DFT results

Task: estimate the r2SCAN+D3(BJ)-ATM result for the neutral point defect Ga(i) in Al3Ga2InN6 (Pm, monoclinic) (24-atom cell, from the pure elements).
Answer: formation enthalpy 8.34 eV